1. amorphous SiO2 on amorphous InGaZnO4, Zn atom (bonded to 4 O at 1.93 to 2.18 Å; 5.1 Å from the defect's centre; 2.1 Å into the amorphous SiO2 from the interface) at an O vacancy with added H (charge +3; 3.0 Å into the amorphous InGaZnO4 from the interface) in a stack: HSE06 (remark: one small model of the interface; includes a wider rearrangement of the stack; an unsure alignment; atoms move off their sites; the passivant doesn't stay bonded at the defect) ground-state IAO charge of Zn 1.55 e
2. a-Al2O3/a-InGaZn4O7 stack, Zn atom (bonded to 4 O at 1.88 to 2.13 Å; 3.4 Å from the defect's centre; 4.0 Å into the amorphous InGaZn4O7 from the interface) at N on O's site with added H (charge +5; spin moment 1 μB; 6.7 Å into the amorphous InGaZn4O7 from the interface) in a stack: HSE06 (remark: one small model of the interface; includes a wider rearrangement of the stack; an unsure alignment; atoms move off their sites) ground-state IAO charge of Zn 1.49 e
3. amorphous HfO2 on amorphous In3GaZn2O8, Zn atom (bonded to 4 O at 1.89 to 1.99 Å; 2.2 Å from the defect's centre; 5.0 Å into the amorphous In3GaZn2O8 from the interface) at interstitial H (charge +1; 3.2 Å into the amorphous In3GaZn2O8 from the interface) in a stack: HSE06 (remark: one small model of the interface) ground-state IAO charge of Zn 1.53 e